{"formula": "Ge2 Hf1 Ni1 Si2", "sg": "C2", "xc": "PBE", "density of states within about 0.2 eV of the Fermi energy [states/eV per atom]": 0.546}
{"formula": "Nb1 Ta2 W3", "sg": "Cmmm", "case": "under biaxial strain of +1% in the (001) plane", "xc": "PBE", "density of states within about 0.2 eV of the Fermi energy [states/eV per atom]": 0.723}
{"formula": "Bi2 Fe1 O6 Ru1", "sg": "C2/m", "xc": "LDA (VWN)", "density of states within about 0.2 eV of the Fermi energy [states/eV per atom]": 0.696, "electron spin polarization in an energy window around E_F [%]": -33.27, "maximum local spin moment [μ_B]": 3.121}
{"formula": "In3 Sn1", "sg": "Cmmm", "case": "+1.5% biaxial strain in (010), no Poisson relaxation", "xc": "revPBE", "density of states within about 0.2 eV of the Fermi energy [states/eV per atom]": 0.482, "mean Fermi speed [10⁵ m/s]": 9.462}
{"formula": "Ca1 Cr1 O6 Y2", "sg": "R-3", "case": "under biaxial strain of -3% in the (0001) plane", "xc": "AM05", "density of states within about 0.2 eV of the Fermi energy [states/eV per atom]": 0.561, "electron spin polarization in an energy window around E_F [%]": 100, "maximum local spin moment [μ_B]": 1.891}
{"formula": "Mo1 Ta1", "sg": "Cmmm", "case": "+1.6% biaxial strain in (001), no Poisson relaxation", "xc": "r2SCAN", "density of states within about 0.2 eV of the Fermi energy [states/eV per atom]": 0.744, "mean Fermi speed [10⁵ m/s]": 6.377}
{"formula": "PtNi3Si4", "sg": "Pm", "xc": "PBE", "density of states within about 0.2 eV of the Fermi energy [states/eV per atom]": 0.295}
{"formula": "copper indium oxide (CuInO2)", "sg": "R3m", "case": "P = 1.5 GPa", "xc": "TPSS", "density of states within about 0.2 eV of the Fermi energy [states/eV per atom]": 0.392, "mean Fermi speed [10⁵ m/s]": 1.870}
{"formula": "C3 Ge2 Sn5", "sg": "R3m", "case": "P = 2.5 GPa", "xc": "PBEsol", "density of states within about 0.2 eV of the Fermi energy [states/eV per atom]": 0.247}
{"formula": "La2 Sn1", "sg": "P63/mmc", "case": "in the unit cell of La2Pb", "xc": "PBE", "density of states within about 0.2 eV of the Fermi energy [states/eV per atom]": 1.796}
{"formula": "ordered Ta0.5Nb0.5Co3", "sg": "P4/mmm", "case": "under uniaxial strain of +2% in the [100] direction", "xc": "r2SCAN", "density of states within about 0.2 eV of the Fermi energy [states/eV per atom]": 0.848}
{"formula": "MoVS3Se", "sg": "P3m1", "xc": "LDA", "density of states within about 0.2 eV of the Fermi energy [states/eV per atom]": 0.532, "maximum local spin moment [μ_B]": 0.000, "electron spin polarization in an energy window around E_F [%]": -23.00}
{"formula": "Cd1 Sb2 Sn1", "sg": "R3m", "case": "under uniaxial strain of -0.75% in the [1-100] direction", "xc": "LDA", "density of states within about 0.2 eV of the Fermi energy [states/eV per atom]": 0.211, "mean Fermi speed [10⁵ m/s]": 4.796, "strain energy E_s [meV atom⁻¹]": 0.234, "uniaxial stress σ (positive in tension) [GPa]": -0.289}
{"formula": "Co1 Cu1", "sg": "Pm-3m", "xc": "PBEsol", "density of states within about 0.2 eV of the Fermi energy [states/eV per atom]": 0.848, "mean Fermi speed [10⁵ m/s]": 3.171, "electron spin polarization in an energy window around E_F [%]": -71.95, "maximum local spin moment [μ_B]": 1.407, "ΔE relative to Cmmm [meV atom⁻¹]": 74.30}
{"formula": "ordered In0.5Ga0.5O", "sg": "R3m", "xc": "PBEsol", "density of states within about 0.2 eV of the Fermi energy [states/eV per atom]": 0.118}
{"formula": "LiNiGa2", "sg": "Fm-3m", "case": "on the lattice of LiPtGa2", "xc": "PBE", "density of states within about 0.2 eV of the Fermi energy [states/eV per atom]": 0.326, "mean Fermi speed [10⁵ m/s]": 8.143, "maximum local spin moment [μ_B]": 0.000}
{"formula": "Ni1 W1", "sg": "P4/mmm", "case": "+1.2% shear, axes [100] and [001]", "xc": "AM05", "density of states within about 0.2 eV of the Fermi energy [states/eV per atom]": 0.908, "strain energy E_s [meV atom⁻¹]": 1.062, "stress in shear [GPa]": 2.177}
{"formula": "As2 I2 Mo1 Ta1", "sg": "Cm", "case": "uniaxial [010] strain of +2%, laterally clamped", "xc": "PBE+D3(BJ)", "remark": "doubtful", "density of states within about 0.2 eV of the Fermi energy [states/eV per atom]": 0.381}
{"formula": "CrN", "sg": "P63/mmc", "xc": "PBE", "density of states within about 0.2 eV of the Fermi energy [states/eV per atom]": 0.725}
{"formula": "La3 Mg1", "sg": "Pm-3m", "xc": "PBE", "density of states within about 0.2 eV of the Fermi energy [states/eV per atom]": 1.318}
{"formula": "LaPdSb2", "sg": "P4/nmm", "case": "on the lattice of LaAgSb2", "xc": "PBEsol", "density of states within about 0.2 eV of the Fermi energy [states/eV per atom]": 0.782, "shear modulus (VRH average) [GPa]": 29.89, "Young's modulus E in the Hill approximation [GPa]": 77.74, "second-order elastic constant C11 [GPa]": 104.9, "second-order elastic constant C12 [GPa]": 50.94, "second-order elastic constant C13 [GPa]": 49.91}
{"formula": "FeCo2Ni", "sg": "P4/mmm", "xc": "LDA", "density of states within about 0.2 eV of the Fermi energy [states/eV per atom]": 1.054, "mean Fermi speed [10⁵ m/s]": 2.951, "electron spin polarization in an energy window around E_F [%]": -38.00, "maximum local spin moment [μ_B]": 2.468}
{"formula": "NiAs-type chromium monotelluride", "xc": "PBE", "density of states within about 0.2 eV of the Fermi energy [states/eV per atom]": 0.558, "electron spin polarization in an energy window around E_F [%]": 41.73, "maximum local spin moment [μ_B]": 3.361, "measured": "ordered moment 2.45 μB (NiAs type, for Cr)"}
{"formula": "Mn1 N2 Pb2", "sg": "I4/mmm", "xc": "r2SCAN+rVV10", "density of states within about 0.2 eV of the Fermi energy [states/eV per atom]": 0.285, "maximum local spin moment [μ_B]": 3.559}